Calculated properties

| Formula | Space group | System | Functional | Remark | Formation energy E_f [eV] |
|---|---|---|---|---|---|
| MgCd6ZnSe8 | I-4m2 | neutral Cd vacancy, 32-atom cell, from the pure elements | r2SCAN | doubtful | 3.8 |
| In4PAs2Sb | I-4 | neutral As interstitial, 32-atom cell, from the pure elements | r2SCAN+D4 | doubtful: it includes the strain energy of another functional's geometry | 2.5 |
| trigonal Sc3SnCN | P-3m1 | neutral missing Sc atom (v_Sc) (next to 6 N), 36 atoms per supercell, pure elements as reference | HSE06 | doubtful: it includes the strain energy of another functional's geometry | 3.8 |
| tetragonal NbAlC | P4/nmm | neutral missing C atom (v_C), 48 atoms per supercell, pure elements as reference | r2SCAN | doubtful | 0.2 |
| hexagonal TaNi6Zn | P-6m2 | neutral missing Ni atom (v_Ni) (site 1 of 2), 24 atoms per supercell, pure elements as reference | HSE06 | doubtful: it includes the strain energy of another functional's geometry | 1.5 |
| orthorhombic WMo3S4Te4 | Pmm2 | neutral missing S atom (v_S) (next to 3 Mo), 24 atoms per supercell, pure elements as reference | HSE06 | doubtful: it includes the strain energy of another functional's geometry | 3.2 |
| hexagonal Ni6In2SnSb | P-6m2 | neutral antisite Sb on the In sublattice (Sb_In), 30 atoms per supercell, pure elements as reference | HSE06 | doubtful: it includes the strain energy of another functional's geometry | -0.8 |
| trigonal TaSnSSe3 | P3m1 | neutral antisite Sn on the Ta sublattice (Sn_Ta), 24 atoms per supercell, pure elements as reference | r2SCAN+D3(BJ) | - | 1.4 |